Simulation summary

When YMn₇O₁₂ in No. 204 is calculated with HSE06 (remark: not the ground state), the density of states within about 0.4 eV of the Fermi level is 0.110 states/eV per atom, the spin polarisation near the Fermi level is 100 % and the largest spin moment on one atom is 3.661 μB. When Mg₂YAu in No. 63 is calculated with r2SCAN+SOC, the density of states within about 0.2 eV of the Fermi level is 0.579 states/eV per atom. When the (100) surface of SrMg4Ga2 in Cmmm (11.3 Å film) is calculated with HSE06, the calculated band gap is 0.0 eV. When Ni_Pt (site 1 of 2) in Ba₆Pt₂PdAu in No. 146 (substitution level 1/6) is calculated with r2SCAN+rVV10, the substitution energy is 2.3 eV. We ran MACE-MPA-0 (machine-learned potential) on Mn₃Cr₃Fe₅Si₅ in No. 160 and found that its volume is 11 Å³/atom. We ran EV93 on Pd_Ni (site 2 of 3) in Fe₃Ni₅ in No. 65 (substitution level 1/20) and found that its density of states within about 0.4 eV of the Fermi level is 0.763 states/eV per atom, its spin polarisation near the Fermi level is -60.55 %, its net spin moment of the cell is 45.83 μB and its largest spin moment on one atom is 2.836 μB. We ran r2SCAN+rVV10 on Pb_Al (site 2 of 4) in Ga₂Al₄AsSb₅ in No. 156 (substitution level 1/16) (remark: doubtful: the moment doesn't fit the electron count, so bands are partly filled on this k-mesh) and found that its net spin moment of the cell is 0.556 μB and its largest spin moment on one atom is 0.061 μB. When the (110) face of Ni₃Cu₇ in No. 12 (t_film = 10.2 Å) is calculated with PBEsol, the surface energy is 2.2 J/m2. We ran PBEsol on the (100) face of Sr₂HfTe₄ in No. 55 (t_film = 8.2 Å) and found that its calculated smallest direct gap is 0.961 eV. When Pd_Ru in YRuSi in No. 129 (substitution level 1/8) is calculated with PBEsol, the density of states within about 0.4 eV of the Fermi level is 0.632 states/eV per atom. We ran HSE06 on a (100) film of Sc4TiAs5 (about 8 Å thick ({310} on the underlying cubic axes)) and found that its calculated band gap is 0.0 eV. We ran HSE06 on the (001) face of dimagnesium silicate in No. 70 (t_film = 13.5 Å) and found that its ionization energy is 7.9 eV.